According to HSE06 with spin–orbit coupling, electron carriers in KN3H8 in No. 20 has a 300 K Seebeck coefficient when doped to 1e+18 carriers per cubic centimeter of -398 μV K⁻¹, a 300 K Seebeck coefficient when doped to 1e+19 carriers per cubic centimeter of -208 μV K⁻¹ and a 300 K Seebeck coefficient when doped to 1e+20 carriers per cubic centimeter of -66 μV K⁻¹.
At the r2SCAN with spin–orbit coupling level, holes in wurtzite GaN in P63mc shows a 300 K Seebeck coefficient when doped to 1e+18 carriers per cubic centimeter of 620 μV K⁻¹, a 300 K Seebeck coefficient when doped to 1e+19 carriers per cubic centimeter of 422 μV K⁻¹, a 300 K Seebeck coefficient when doped to 1e+20 carriers per cubic centimeter of 232 μV K⁻¹ and a 300 K Seebeck coefficient when doped to 1e+21 carriers per cubic centimeter of 81 μV K⁻¹.
At the r2SCAN with spin–orbit coupling level, holes in OsSc3C4 in No. 12 (remark: The undoped crystal's own electrons and holes change the coefficient by 10 μV/K or more up to 10²¹ per cm³ at 300 K, up to 10²¹ at 600 K and up to 10²¹ at 900 K, and the second set's often at heavier doping and lower temperature too. Those values hang on the overlap, and on giving electrons and holes the same relaxation time. r2SCAN can close a real gap. HSE06 gives these bands no gap) shows a 300 K Seebeck coefficient when doped to 1e+18 carriers per cubic centimeter of 15 μV K⁻¹, a 300 K Seebeck coefficient when doped to 1e+19 carriers per cubic centimeter of 15 μV K⁻¹, a 300 K Seebeck coefficient when doped to 1e+20 carriers per cubic centimeter of 15 μV K⁻¹ and a 300 K Seebeck coefficient when doped to 1e+21 carriers per cubic centimeter of 13 μV K⁻¹.
At the HSE06 with spin–orbit coupling level, electron carriers in WCaSr2O6 in No. 225 shows a 300 K Seebeck coefficient when doped to 1e+18 carriers per cubic centimeter of -652 μV K⁻¹, a 300 K Seebeck coefficient when doped to 1e+19 carriers per cubic centimeter of -454 μV K⁻¹, a 300 K Seebeck coefficient when doped to 1e+20 carriers per cubic centimeter of -262 μV K⁻¹ and a 300 K Seebeck coefficient when doped to 1e+21 carriers per cubic centimeter of -99 μV K⁻¹.
According to HSE06 with spin–orbit coupling, electrons in Ba2GeP2 in P21/c has a 300 K Seebeck coefficient when doped to 1e+18 carriers per cubic centimeter of -505 μV K⁻¹, a 300 K Seebeck coefficient when doped to 1e+19 carriers per cubic centimeter of -311 μV K⁻¹, a 300 K Seebeck coefficient when doped to 1e+20 carriers per cubic centimeter of -143 μV K⁻¹ and a 300 K Seebeck coefficient when doped to 1e+21 carriers per cubic centimeter of -34 μV K⁻¹.
According to r2SCAN with spin–orbit coupling, holes in GeSiSe3 in C2/m (remark: The undoped crystal's own electrons and holes change the coefficient by 10 μV/K or more up to 10¹⁸ per cm³ at 900 K, and the second set's often at heavier doping and lower temperature too. Those values hang on the gap, and on giving electrons and holes the same relaxation time. r2SCAN usually makes a gap too narrow. HSE06 gives these bands a gap of 1.55 eV) has a 300 K Seebeck coefficient when doped to 1e+18 carriers per cubic centimeter of 567 μV K⁻¹, a 300 K Seebeck coefficient when doped to 1e+19 carriers per cubic centimeter of 369 μV K⁻¹, a 300 K Seebeck coefficient when doped to 1e+20 carriers per cubic centimeter of 179 μV K⁻¹ and a 300 K Seebeck coefficient when doped to 1e+21 carriers per cubic centimeter of 24 μV K⁻¹.
At the HSE06 with spin–orbit coupling level, electrons in Rb2Se2 in P-62m shows a 300 K Seebeck coefficient when doped to 1e+18 carriers per cubic centimeter of -467 μV K⁻¹, a 300 K Seebeck coefficient when doped to 1e+19 carriers per cubic centimeter of -274 μV K⁻¹, a 300 K Seebeck coefficient when doped to 1e+20 carriers per cubic centimeter of -116 μV K⁻¹ and a 300 K Seebeck coefficient when doped to 1e+21 carriers per cubic centimeter of -57 μV K⁻¹.
According to r2SCAN with spin–orbit coupling, electron carriers in GST-124 (GeSb2Te4) in No. 160 (remark: The undoped crystal's own electrons and holes change the coefficient by 10 μV/K or more up to 10¹⁹ per cm³ at 300 K, up to 10²⁰ at 600 K and up to 10²⁰ at 900 K, and the second set's often at heavier doping and lower temperature too. Those values, of which some even have their sign reversed, hang on the overlap, and on giving electrons and holes the same relaxation time. r2SCAN can close a real gap. HSE06 gives these bands no gap) has a 300 K Seebeck coefficient when doped to 1e+18 carriers per cubic centimeter of 11 μV K⁻¹, a 300 K Seebeck coefficient when doped to 1e+19 carriers per cubic centimeter of 1 μV K⁻¹, a 300 K Seebeck coefficient when doped to 1e+20 carriers per cubic centimeter of -25 μV K⁻¹ and a 300 K Seebeck coefficient when doped to 1e+21 carriers per cubic centimeter of -71 μV K⁻¹.
According to HSE06 with spin–orbit coupling, holes in Ga2SbP in No. 115 has a 300 K Seebeck coefficient when doped to 1e+18 carriers per cubic centimeter of 295 μV K⁻¹, a 300 K Seebeck coefficient when doped to 1e+19 carriers per cubic centimeter of 145 μV K⁻¹ and a 300 K Seebeck coefficient when doped to 1e+20 carriers per cubic centimeter of 78 μV K⁻¹.
According to r2SCAN with spin–orbit coupling, holes in La2N2Se in No. 15 (remark: The undoped crystal's own electrons and holes change the coefficient by 10 μV/K or more up to 10¹⁹ per cm³ at 900 K, and the second set's often at heavier doping and lower temperature too. Those values hang on the gap, and on giving electrons and holes the same relaxation time. r2SCAN usually makes a gap too narrow. HSE06 gives these bands a gap of 1.28 eV) has a 300 K Seebeck coefficient when doped to 1e+18 carriers per cubic centimeter of 616 μV K⁻¹, a 300 K Seebeck coefficient when doped to 1e+19 carriers per cubic centimeter of 418 μV K⁻¹, a 300 K Seebeck coefficient when doped to 1e+20 carriers per cubic centimeter of 226 μV K⁻¹ and a 300 K Seebeck coefficient when doped to 1e+21 carriers per cubic centimeter of 59 μV K⁻¹.
According to HSE06 with spin–orbit coupling, electron carriers in PdRuHf2Sb2 in No. 122 has a 300 K Seebeck coefficient when doped to 1e+18 carriers per cubic centimeter of -504 μV K⁻¹, a 300 K Seebeck coefficient when doped to 1e+19 carriers per cubic centimeter of -308 μV K⁻¹, a 300 K Seebeck coefficient when doped to 1e+20 carriers per cubic centimeter of -133 μV K⁻¹ and a 300 K Seebeck coefficient when doped to 1e+21 carriers per cubic centimeter of -38 μV K⁻¹.
According to r2SCAN with spin–orbit coupling, holes in NZP-type calcium titanium phosphate (remark: The holes are so heavy that they may hop rather than move in bands, which the calculation assumes) has a 300 K Seebeck coefficient when doped to 1e+18 carriers per cubic centimeter of 796 μV K⁻¹, a 300 K Seebeck coefficient when doped to 1e+19 carriers per cubic centimeter of 598 μV K⁻¹, a 300 K Seebeck coefficient when doped to 1e+20 carriers per cubic centimeter of 399 μV K⁻¹ and a 300 K Seebeck coefficient when doped to 1e+21 carriers per cubic centimeter of 196 μV K⁻¹.
At the HSE06 with spin–orbit coupling level, holes in Zn2MgP2 in No. 164 shows a 300 K Seebeck coefficient when doped to 1e+18 carriers per cubic centimeter of 526 μV K⁻¹, a 300 K Seebeck coefficient when doped to 1e+19 carriers per cubic centimeter of 333 μV K⁻¹, a 300 K Seebeck coefficient when doped to 1e+20 carriers per cubic centimeter of 176 μV K⁻¹ and a 300 K Seebeck coefficient when doped to 1e+21 carriers per cubic centimeter of 42 μV K⁻¹.
According to r2SCAN with spin–orbit coupling, holes in NaZnAs in P4/nmm (remark: The undoped crystal's own electrons and holes change the coefficient by 10 μV/K or more up to 10¹⁸ per cm³ at 900 K, and the second set's often at heavier doping and lower temperature too. Those values hang on the gap, and on giving electrons and holes the same relaxation time. r2SCAN usually makes a gap too narrow) has a 300 K Seebeck coefficient when doped to 1e+18 carriers per cubic centimeter of 470 μV K⁻¹, a 300 K Seebeck coefficient when doped to 1e+19 carriers per cubic centimeter of 291 μV K⁻¹, a 300 K Seebeck coefficient when doped to 1e+20 carriers per cubic centimeter of 160 μV K⁻¹ and a 300 K Seebeck coefficient when doped to 1e+21 carriers per cubic centimeter of 58 μV K⁻¹.
At the r2SCAN with spin–orbit coupling level, electron carriers in LaCaSrSbO6 in No. 7 shows a 300 K Seebeck coefficient when doped to 1e+18 carriers per cubic centimeter of -435 μV K⁻¹, a 300 K Seebeck coefficient when doped to 1e+19 carriers per cubic centimeter of -242 μV K⁻¹, a 300 K Seebeck coefficient when doped to 1e+20 carriers per cubic centimeter of -86 μV K⁻¹ and a 300 K Seebeck coefficient when doped to 1e+21 carriers per cubic centimeter of -35 μV K⁻¹.
According to HSE06 with spin–orbit coupling, holes in TeO3 in R-3c has a 300 K Seebeck coefficient when doped to 1e+18 carriers per cubic centimeter of 754 μV K⁻¹, a 300 K Seebeck coefficient when doped to 1e+19 carriers per cubic centimeter of 555 μV K⁻¹, a 300 K Seebeck coefficient when doped to 1e+20 carriers per cubic centimeter of 357 μV K⁻¹ and a 300 K Seebeck coefficient when doped to 1e+21 carriers per cubic centimeter of 162 μV K⁻¹.
At the r2SCAN with spin–orbit coupling level, holes in Mg5ZnO6 in C2/m shows a 300 K Seebeck coefficient when doped to 1e+18 carriers per cubic centimeter of 585 μV K⁻¹, a 300 K Seebeck coefficient when doped to 1e+19 carriers per cubic centimeter of 388 μV K⁻¹, a 300 K Seebeck coefficient when doped to 1e+20 carriers per cubic centimeter of 200 μV K⁻¹ and a 300 K Seebeck coefficient when doped to 1e+21 carriers per cubic centimeter of 76 μV K⁻¹.
At the HSE06 with spin–orbit coupling level, electron carriers in VMgLiO4 in No. 63 shows a 300 K Seebeck coefficient when doped to 1e+18 carriers per cubic centimeter of -694 μV K⁻¹, a 300 K Seebeck coefficient when doped to 1e+19 carriers per cubic centimeter of -496 μV K⁻¹, a 300 K Seebeck coefficient when doped to 1e+20 carriers per cubic centimeter of -301 μV K⁻¹ and a 300 K Seebeck coefficient when doped to 1e+21 carriers per cubic centimeter of -136 μV K⁻¹.
According to HSE06 with spin–orbit coupling, holes in alpha-RbN3 in I4/mcm has a 300 K Seebeck coefficient when doped to 1e+18 carriers per cubic centimeter of 632 μV K⁻¹, a 300 K Seebeck coefficient when doped to 1e+19 carriers per cubic centimeter of 435 μV K⁻¹, a 300 K Seebeck coefficient when doped to 1e+20 carriers per cubic centimeter of 245 μV K⁻¹ and a 300 K Seebeck coefficient when doped to 1e+21 carriers per cubic centimeter of 104 μV K⁻¹.
According to r2SCAN with spin–orbit coupling, electron carriers in Al2GeO4F2 in No. 62 has a 300 K Seebeck coefficient when doped to 1e+18 carriers per cubic centimeter of -392 μV K⁻¹, a 300 K Seebeck coefficient when doped to 1e+19 carriers per cubic centimeter of -203 μV K⁻¹ and a 300 K Seebeck coefficient when doped to 1e+20 carriers per cubic centimeter of -63 μV K⁻¹.
According to HSE06 with spin–orbit coupling, holes in half-Heusler titanium nickel stannide has a 300 K Seebeck coefficient when doped to 1e+18 carriers per cubic centimeter of 664 μV K⁻¹, a 300 K Seebeck coefficient when doped to 1e+19 carriers per cubic centimeter of 466 μV K⁻¹, a 300 K Seebeck coefficient when doped to 1e+20 carriers per cubic centimeter of 268 μV K⁻¹ and a 300 K Seebeck coefficient when doped to 1e+21 carriers per cubic centimeter of 88 μV K⁻¹.
At the r2SCAN with spin–orbit coupling level, holes in Sb2S3 in C2/m (remark: The undoped crystal's own electrons and holes change the coefficient by 10 μV/K or more up to 10¹⁸ per cm³ at 900 K, and the second set's often at heavier doping and lower temperature too. Those values hang on the gap, and on giving electrons and holes the same relaxation time. r2SCAN usually makes a gap too narrow. HSE06 gives these bands a gap of 1.69 eV) shows a 300 K Seebeck coefficient when doped to 1e+18 carriers per cubic centimeter of 669 μV K⁻¹, a 300 K Seebeck coefficient when doped to 1e+19 carriers per cubic centimeter of 470 μV K⁻¹, a 300 K Seebeck coefficient when doped to 1e+20 carriers per cubic centimeter of 271 μV K⁻¹ and a 300 K Seebeck coefficient when doped to 1e+21 carriers per cubic centimeter of 78 μV K⁻¹.
According to HSE06 with spin–orbit coupling, holes in TiCaTeO6 in No. 149 (remark: The holes are so heavy that they may hop rather than move in bands, which the calculation assumes) has a 300 K Seebeck coefficient when doped to 1e+18 carriers per cubic centimeter of 787 μV K⁻¹, a 300 K Seebeck coefficient when doped to 1e+19 carriers per cubic centimeter of 588 μV K⁻¹, a 300 K Seebeck coefficient when doped to 1e+20 carriers per cubic centimeter of 390 μV K⁻¹ and a 300 K Seebeck coefficient when doped to 1e+21 carriers per cubic centimeter of 192 μV K⁻¹.
At the HSE06 with spin–orbit coupling level, electrons in Ba3Ti2O7 in Fmm2 shows a 300 K Seebeck coefficient when doped to 1e+18 carriers per cubic centimeter of -579 μV K⁻¹, a 300 K Seebeck coefficient when doped to 1e+19 carriers per cubic centimeter of -382 μV K⁻¹, a 300 K Seebeck coefficient when doped to 1e+20 carriers per cubic centimeter of -193 μV K⁻¹ and a 300 K Seebeck coefficient when doped to 1e+21 carriers per cubic centimeter of -43 μV K⁻¹.
At the r2SCAN with spin–orbit coupling level, holes in Rb3As in P63/mmc (remark: The undoped crystal's own electrons and holes change the coefficient by 10 μV/K or more up to 10¹⁹ per cm³ at 300 K, up to 10²⁰ at 600 K and up to 10²¹ at 900 K, and the second set's often at heavier doping and lower temperature too. Those values, of which some even have their sign reversed, hang on the gap, and on giving electrons and holes the same relaxation time. r2SCAN usually makes a gap too narrow. HSE06 gives these bands a gap of 0.39 eV) shows a 300 K Seebeck coefficient when doped to 1e+18 carriers per cubic centimeter of -109 μV K⁻¹, a 300 K Seebeck coefficient when doped to 1e+19 carriers per cubic centimeter of 458 μV K⁻¹, a 300 K Seebeck coefficient when doped to 1e+20 carriers per cubic centimeter of 310 μV K⁻¹ and a 300 K Seebeck coefficient when doped to 1e+21 carriers per cubic centimeter of 134 μV K⁻¹.
At the HSE06 with spin–orbit coupling level, holes in Li4P4O8N4H4·4H2O in No. 2 (remark: The holes are so heavy that they may hop rather than move in bands, which the calculation assumes) shows a 300 K Seebeck coefficient when doped to 1e+18 carriers per cubic centimeter of 748 μV K⁻¹, a 300 K Seebeck coefficient when doped to 1e+19 carriers per cubic centimeter of 549 μV K⁻¹, a 300 K Seebeck coefficient when doped to 1e+20 carriers per cubic centimeter of 350 μV K⁻¹ and a 300 K Seebeck coefficient when doped to 1e+21 carriers per cubic centimeter of 139 μV K⁻¹.
At the HSE06 with spin–orbit coupling level, electron carriers in NbLa3O7 in No. 63 shows a 300 K Seebeck coefficient when doped to 1e+18 carriers per cubic centimeter of -680 μV K⁻¹, a 300 K Seebeck coefficient when doped to 1e+19 carriers per cubic centimeter of -482 μV K⁻¹, a 300 K Seebeck coefficient when doped to 1e+20 carriers per cubic centimeter of -283 μV K⁻¹ and a 300 K Seebeck coefficient when doped to 1e+21 carriers per cubic centimeter of -88 μV K⁻¹.
According to r2SCAN with spin–orbit coupling, holes in CuAuAl2O4 in P-6m2 (remark: The undoped crystal's own electrons and holes change the coefficient by 10 μV/K or more up to 10¹⁸ per cm³ at 900 K, and the second set's often at heavier doping and lower temperature too. Those values hang on the gap, and on giving electrons and holes the same relaxation time. r2SCAN usually makes a gap too narrow. HSE06 gives these bands a gap of 2.11 eV) has a 300 K Seebeck coefficient when doped to 1e+18 carriers per cubic centimeter of 624 μV K⁻¹, a 300 K Seebeck coefficient when doped to 1e+19 carriers per cubic centimeter of 427 μV K⁻¹, a 300 K Seebeck coefficient when doped to 1e+20 carriers per cubic centimeter of 236 μV K⁻¹ and a 300 K Seebeck coefficient when doped to 1e+21 carriers per cubic centimeter of 84 μV K⁻¹.
According to r2SCAN with spin–orbit coupling, holes in rhombohedral yttrium oxide fluoride in No. 166 has a 300 K Seebeck coefficient when doped to 1e+18 carriers per cubic centimeter of 727 μV K⁻¹, a 300 K Seebeck coefficient when doped to 1e+19 carriers per cubic centimeter of 529 μV K⁻¹, a 300 K Seebeck coefficient when doped to 1e+20 carriers per cubic centimeter of 331 μV K⁻¹ and a 300 K Seebeck coefficient when doped to 1e+21 carriers per cubic centimeter of 136 μV K⁻¹.
At the HSE06 with spin–orbit coupling level, electrons in BaMg2(AsO4)2 in R-3 shows a 300 K Seebeck coefficient when doped to 1e+18 carriers per cubic centimeter of -386 μV K⁻¹, a 300 K Seebeck coefficient when doped to 1e+19 carriers per cubic centimeter of -197 μV K⁻¹ and a 300 K Seebeck coefficient when doped to 1e+20 carriers per cubic centimeter of -61 μV K⁻¹.
According to r2SCAN with spin–orbit coupling, electron carriers in AlBiS3 in No. 14 has a 300 K Seebeck coefficient when doped to 1e+18 carriers per cubic centimeter of -661 μV K⁻¹, a 300 K Seebeck coefficient when doped to 1e+19 carriers per cubic centimeter of -463 μV K⁻¹, a 300 K Seebeck coefficient when doped to 1e+20 carriers per cubic centimeter of -267 μV K⁻¹ and a 300 K Seebeck coefficient when doped to 1e+21 carriers per cubic centimeter of -84 μV K⁻¹.
According to HSE06 with spin–orbit coupling, holes in MoBi6O12 in No. 148 has a 300 K Seebeck coefficient when doped to 1e+18 carriers per cubic centimeter of 542 μV K⁻¹, a 300 K Seebeck coefficient when doped to 1e+19 carriers per cubic centimeter of 346 μV K⁻¹, a 300 K Seebeck coefficient when doped to 1e+20 carriers per cubic centimeter of 174 μV K⁻¹ and a 300 K Seebeck coefficient when doped to 1e+21 carriers per cubic centimeter of 65 μV K⁻¹.